An N atom (in C6H17N2OZr; bonded to 2 C and Zr; one of 2 alike) of the adsorbed product of the step O-Zr(NEtMe)3* + H2O → O-Zr(NEtMe)2(OH)* + HNEtMe (earlier: Zr(NEtMe)4 binds at O-H and loses NEtMe as HNEtMe) on α-cristobalite SiO2(101) surface with 4.9 single silanol groups per nm² (coverage 0.61 per nm²) was studied in PBEsol ΔSCF on r²SCAN+rVV10 geometries (remark: not checked against measurements; the product may have lower forms), where its core-level N 1s binding-energy shift (relative to N bonded to 2 C and Zr in gaseous Zr(NEtMe)4) equals 0.07 eV.